Calculated properties

| compound | symmetry | functional | remark | result |
|---|---|---|---|---|
| CrY3S6 | Pnnm, orthorhombic | DFT (r2SCAN) | - | phonon cut-off frequency ν_max 400 cm⁻¹; highest zone-centre LO frequency 400 cm⁻¹; arithmetic mean of the phonon frequencies 214 cm⁻¹; Debye characteristic temperature from the first moment of the phonon spectrum 411 K; widest gap in the phonon density of states 15 cm⁻¹; zero-point energy 39.8 meV/atom |
| AmOI | P4/nmm | r2SCAN+rVV10 | may be too low, without LO-TO splitting | phonon cut-off frequency ν_max 480 cm⁻¹ |
| holmium oxyfluoride (HoOF) | R-3m, rhombohedral | DFT (r2SCAN) | - | phonon cut-off frequency ν_max 589 cm⁻¹; highest zone-centre LO frequency 589 cm⁻¹; arithmetic mean of the phonon frequencies 295 cm⁻¹; Debye characteristic temperature from the first moment of the phonon spectrum 565 K; widest gap in the phonon density of states 0 cm⁻¹; zero-point energy 54.8 meV/atom |
| ZnTmCsSe3 | Cmcm, orthorhombic | r2SCAN+rVV10 | - | phonon cut-off frequency ν_max 249 cm⁻¹; highest zone-centre LO frequency 249 cm⁻¹; arithmetic mean of the phonon frequencies 122 cm⁻¹; Debye characteristic temperature from the first moment of the phonon spectrum 233 K; widest gap in the phonon density of states 14 cm⁻¹; zero-point energy 22.6 meV/atom |
| Sr3Ga2N4 | Pnna | DFT (r2SCAN) | - | phonon cut-off frequency ν_max 647 cm⁻¹; highest zone-centre LO frequency 647 cm⁻¹; arithmetic mean of the phonon frequencies 283 cm⁻¹; Debye characteristic temperature from the first moment of the phonon spectrum 543 K; widest gap in the phonon density of states 18 cm⁻¹; zero-point energy 52.6 meV/atom |
| β-zirconium oxide phosphate | - | DFT (r2SCAN) | - | phonon cut-off frequency ν_max 1289 cm⁻¹; highest zone-centre LO frequency 1289 cm⁻¹; arithmetic mean of the phonon frequencies 482 cm⁻¹; Debye characteristic temperature from the first moment of the phonon spectrum 925 K; widest gap in the phonon density of states 60 cm⁻¹; zero-point energy 89.7 meV/atom |
| ordered Hg0.25Cd0.75Se | P-43m, cubic | r2SCAN+rVV10 | - | phonon cut-off frequency ν_max 199 cm⁻¹; highest zone-centre LO frequency 199 cm⁻¹; arithmetic mean of the phonon frequencies 118 cm⁻¹; Debye characteristic temperature from the first moment of the phonon spectrum 227 K; widest gap in the phonon density of states 28 cm⁻¹; zero-point energy 22.0 meV/atom |
| MgBa3Sb2O9 | P-3m1, trigonal | DFT (r2SCAN) | - | phonon cut-off frequency ν_max 741 cm⁻¹; arithmetic mean of the phonon frequencies 309 cm⁻¹; Debye characteristic temperature from the first moment of the phonon spectrum 592 K; widest gap in the phonon density of states 33 cm⁻¹; zero-point energy 57.4 meV/atom; gravimetric heat capacity at constant volume (298 K) 0.369 J g⁻¹ K⁻¹ |
| Mg(NO3)2·2H2O | P21/c, monoclinic | r2SCAN+rVV10 | - | phonon cut-off frequency ν_max 3693 cm⁻¹; highest zone-centre LO frequency 3693 cm⁻¹; arithmetic mean of the phonon frequencies 849 cm⁻¹; Debye characteristic temperature from the first moment of the phonon spectrum 1628 K; widest gap in the phonon density of states 1904 cm⁻¹; zero-point energy 157.8 meV/atom |
| potassium gadolinium tungstate (KGdW2O8) | C2/c, monoclinic | DFT (r2SCAN) | - | phonon cut-off frequency ν_max 959 cm⁻¹; highest zone-centre LO frequency 944 cm⁻¹ |
| potassium lead sulfate (K2Pb(SO4)2) | R-3m, rhombohedral | DFT (r2SCAN) | - | phonon cut-off frequency ν_max 1170 cm⁻¹; highest zone-centre LO frequency 1170 cm⁻¹; arithmetic mean of the phonon frequencies 425 cm⁻¹; Debye characteristic temperature from the first moment of the phonon spectrum 816 K; widest gap in the phonon density of states 335 cm⁻¹; zero-point energy 79.1 meV/atom |
| pentacopper silicide (Cu5Si) | Cmmm, orthorhombic | DFT (r2SCAN) | - | phonon cut-off frequency ν_max 307 cm⁻¹; arithmetic mean of the phonon frequencies 179 cm⁻¹; Debye characteristic temperature from the first moment of the phonon spectrum 344 K; widest gap in the phonon density of states 0 cm⁻¹; zero-point energy 33.3 meV/atom; gravimetric heat capacity at constant volume (298 K) 0.404 J g⁻¹ K⁻¹ |
| SrCo3(PO4)3 | Imma | r2SCAN+U | may be too low, without LO-TO splitting | phonon cut-off frequency ν_max 1160 cm⁻¹ |
| gadolinium cuprate (Gd2CuO4) | Cmce, orthorhombic | DFT (r2SCAN) | - | phonon cut-off frequency ν_max 607 cm⁻¹; arithmetic mean of the phonon frequencies 294 cm⁻¹; Debye characteristic temperature from the first moment of the phonon spectrum 565 K; widest gap in the phonon density of states 0 cm⁻¹; zero-point energy 54.7 meV/atom; gravimetric heat capacity at constant volume (298 K) 0.326 J g⁻¹ K⁻¹ |
| gamma-dysprosium trihydride | - | DFT (r2SCAN) | has imaginary modes; may be too low, without LO-TO splitting | phonon cut-off frequency ν_max 1434 cm⁻¹ |
| MnBa2Se3 | Pnma, orthorhombic | r2SCAN+rVV10 | - | phonon cut-off frequency ν_max 236 cm⁻¹; arithmetic mean of the phonon frequencies 118 cm⁻¹; Debye characteristic temperature from the first moment of the phonon spectrum 227 K; widest gap in the phonon density of states 13 cm⁻¹; zero-point energy 22.0 meV/atom; gravimetric heat capacity at constant volume (298 K) 0.256 J g⁻¹ K⁻¹ |